{"compound": "amorphous In-Ga-Zn oxide (In:Ga:Zn = 1:1:2)", "system": "O atom (bonded to 2 Ga and 2 Zn; 3.61 Å from the defect) at an O vacancy holding two H (charge +2; as one H on metal and a hydroxyl; the missing O was bonded to 1 In and 3 Zn; nearest metals Zn at 2.0 Å, Zn at 2.0 Å, In at 2.1 Å, Zn at 2.4 Å and Zn at 3.6 Å)", "method": "LAK on r²SCAN geometries", "remark": "such values missed their lab check; a learned potential made the glass", "¹⁷O quadrupole coupling C_Q (eQV_zz/h) [MHz]": 1.98}